Within DFT (r2SCAN), Cl bound to the N vacancy in N1 Ti1 (Fm-3m) (Cl with 6 Ti and 12 N neighbors) is found to have a lowest of the three local vibrational mode energies of Cl (host atoms fixed) of 44 meV, a second-lowest of the three local vibrational mode energies of Cl (host atoms fixed) of 44 meV and a highest vibrational mode energy ħω of Cl (host atoms fixed) of 44 meV.

Cl bound to the Os vacancy in Al1 Os1 (Pm-3m) (Cl with 8 Al and 5 Os neighbors) was studied in DFT (r2SCAN), where its lowest of the three local vibrational mode energies of Cl (host atoms fixed) equals 17 meV, its second-lowest of the three local vibrational mode energies of Cl (host atoms fixed) equals 17 meV and its highest vibrational mode energy ħω of Cl (host atoms fixed) equals 21 meV.

Cl trapped at a vacancy in Cu (Fm-3m) (Cl next to 12 Cu) was studied in DFT (r2SCAN), where its lowest of the three local vibrational mode energies of Cl (host atoms fixed) equals 12 meV, its second-lowest of the three local vibrational mode energies of Cl (host atoms fixed) equals 12 meV and its highest vibrational mode energy ħω of Cl (host atoms fixed) equals 12 meV.

Cl in an interstitial position in Ta (Im-3m) (Cl at its preferred site, with 6 Ta in its coordination shell) was studied in DFT (r2SCAN), where its lowest of the three local vibrational mode energies of Cl (host atoms fixed) equals 37 meV, its second-lowest of the three local vibrational mode energies of Cl (host atoms fixed) equals 37 meV and its highest vibrational mode energy ħω of Cl (host atoms fixed) equals 65 meV.